compound & space group & system & theory & result \\
\hline
monoclinic ordered Hf$_{0.8}$Zr$_{0.2}$S$_{1.6}$Te$_{0.4}$ & C2/m & - & HSE06+D3 & unit-cell edge length a 22.34 Å; lattice parameter b 3.698 Å; c 9.370 Å; crystallographic density D$_{x}$ 5.765 g/cm3; average nearest-neighbor distance 2.563 Å; β (conventional cell) 101.5 degrees \\
orthorhombic intermetallic La$_{3}$Zn$_{2}$Sn$_{2}$ & Immm & - & r2SCAN meta-GGA & unit-cell edge length a 4.474 Å; lattice parameter b 4.632 Å; c 19.38 Å; crystallographic density D$_{x}$ 6.490 g/cm3; average nearest-neighbor distance 2.889 Å; separation of the closest pair of atoms 2.385 Å \\
tetragonal intermetallic ZrVAg & P4/nmm & Nb substituting for vanadium (Nb$_\text{V}$), substitution level 1/8 & r2SCAN meta-GGA & unit-cell edge length a 3.123 Å; c 11.11 Å; average of the 4 shortest interatomic distances from the doping site 2.626 Å; atomic volume change ΔΩ/Ω$_{0}$ 1.305 % \\
tetragonal Al$_{2}$CuPt$_{2}$MnTi$_{2}$ & P$\bar{4}$m2 & - & r2SCAN meta-GGA & unit-cell edge length a 4.280 Å; c 6.097 Å \\
InAl2N3 & Imm2 & - & HSE06 hybrid DFT & unit-cell edge length a 3.210 Å; lattice parameter b 9.697 Å; c 4.567 Å; crystallographic density D$_{x}$ 4.925 g/cm3; average nearest-neighbor distance 1.925 Å; separation of the closest pair of atoms 1.880 Å \\
monoclinic PtSSe & C2/m & Te substituting for Se (Te$_\text{Se}$) (site 1 of 2), substitution level 1/8 & r2SCAN+D3(BJ) & unit-cell edge length a 22.05 Å; lattice parameter b 3.649 Å; c 6.319 Å; average of the 3 shortest interatomic distances from the doping site 2.622 Å; atomic volume change ΔΩ/Ω$_{0}$ 1.727 % \\
ScZrCu4Ga2 & P-6m2 & - & r2SCAN meta-GGA & unit-cell edge length a 4.178 Å; c 8.003 Å \\
GeBi4Te7 & P-3m1 & Pt substituting for Bi (site 2 of 2), 1 in 12 & r2SCAN+rVV10 & unit-cell edge length a 4.330 Å; c 24.22 Å; average of the 6 shortest interatomic distances from the doping site 2.772 Å; atomic volume change ΔΩ/Ω$_{0}$ -2.138 % \\